According to r2SCAN+U, CaFe3Ti4O12 (Im-3) has a shear modulus of 113 GPa and an elastic modulus of 288 GPa.